Simulation summary

Q: What does r²SCAN give for sodium metathioborate (NaBS2) (R-3c)?
A: The G-modulus is 6.8 GPa, the Young's modulus E is 18.4 GPa, the ν is 0.36, the theoretical density is 1.99 g/cm3, the bulk modulus under hydrostatic loading is 21.2 GPa and the universal anisotropy factor A_U is 0.41.

Task: estimate the r²SCAN result for O6PaPuRb (Imma).
Answer: average Rb Bader charge 0.93 e, average Pa Bader charge 3.00 e, average Pu Bader charge 2.71 e and average O Bader charge -1.11 e